Formula & Theory & Remark & Thermochemical threshold energy at 0 K [eV] \\
\hline
ionizing collision of an electron with a free SiCl(NH2)2 molecule producing Si(NH2)2 + Cl⁺ + 2e & B2GP-PLYP-D3(BJ)//ωB97X-D3(BJ) & not checked against measurements & 15.63 \\